{"compound": "Cr3Si-type Nb₃Pt", "system": "niobium-site hafnium (HfNb), substituted fraction x = 1/24", "method": "r2SCAN+SOC", "remark": "doubtful: it includes the strain energy of another functional's geometry", "substitutional energy [eV]": -0.40}